a free-standing (001) slab of polar orthorhombic (Pca21) Hf<sub>0.5</sub>Zr<sub>0.5</sub>O<sub>2</sub> with 6 cation layers (polar axis c, Hf and Zr in alternate planes, at -3% biaxial strain, bare, faces named by its polarization as cut) was studied in r²SCAN+rVV10 (remark: not checked against measurements; the film left that phase as it relaxed, and what it became depends on the search), where its mean bond length of O bound to 2 cations (at the polarization's negative face) equals 2.01 Å, its mean Bader charge of O bound to 2 cations (at the polarization's negative face) equals -1.26 e, its mean bond length of O bound to 4 cations (at the polarization's negative face) equals 2.23 Å and its mean Bader charge of O bound to 4 cations (at the polarization's negative face) equals -1.33 e.